At the transition-state theory on HSE06-D3(BJ)//r2SCAN+rVV10 level, the reaction [C2H3O2]* + Ru(EtCp)(dmpd) → dmpd* + [C2H3O2]Ru(EtCp) (Ru(EtCp)(dmpd) = (2,4-dimethylpentadienyl)(ethylcyclopentadienyl)ruthenium) at a full inhibitor layer of acetic acid (bound by AcOH + OH* → C2H3O2* + H2O; 0.7 per nm²) on SiOCH, modeled as methylated amorphous SiO2 with 2.8 Si-CH3 and 1.4 OH per nm² (lateral cell area 1.45 nm², under 10 Pa of gas) (remark: not checked against measurements; a higher saddle may lie on the way; from a constrained structure, not a true saddle; one patch of a glass that a learned potential made; the slab may have a lower form; with estimated vibrations) shows a log10 of the surface reaction rate constant relative to the adsorbed state, k in s⁻¹, T = 250 °C of -27.7.

At the transition-state theory on rev-vdW-DF2//r2SCAN+rVV10 level, the reaction Hf(NMe2)4 → HfC8H24N4(H)* (in which the surface's O-H bond parts, with what it took from the surface in brackets; Hf(NMe2)4 = tetrakis(dimethylamido)hafnium) at a full inhibitor layer of methoxytrimethylsilane (bound by SiMe3(OMe) + H* → SiC3H9* + CH4O; 2.5 per nm²), less one molecule per cell, on amorphous HfO2 with 6.7 OH per 100 Å² of surface (lateral cell area 1.19 nm², under 10 Pa of gas) (remark: not checked against measurements; from a constrained structure, not a true saddle; one patch of a glass that a learned potential made; with estimated vibrations) shows a log10 of the surface reaction rate constant relative to the adsorbed state, k in s⁻¹, T = 250 °C of 5.7.

At the transition-state theory on optB88-vdW//r2SCAN+rVV10 level, the reaction Mo(CO)6 → Mo(CO)5* + CO at a full inhibitor layer of methanethiol (bound by MeSH + OH* → CH3S* + H2O; 4.5 per nm²) on amorphous Al2O3 with 7.2 OH per nm² (1.11 nm² cell, gas at 10 Pa) (remark: not checked against measurements; from a constrained structure, not a true saddle; one patch of a glass that a learned potential made; the slab has a lower form; with estimated vibrations) shows a log10 of the surface reaction rate constant relative to the adsorbed state, k in s⁻¹, T = 250 °C of -13.1.

According to transition-state theory on ωB97M-V//r2SCAN+rVV10, the reaction Mo(CO)5* + H2 → Mo(CO)4(H2)* + CO on β-Si3N4(0001) with 6.0 OH and 6.0 NH per nm², carrying the product of Mo(CO)6 → Mo(CO)5* + CO (lateral cell area 1.50 nm², under 10 Pa of gas) (remark: not checked against measurements; the ligand could probably leave far faster unaided; the slab has a lower form) has a log10 of the surface reaction rate constant relative to the adsorbed state, k in s⁻¹, T = 250 °C of 4.8.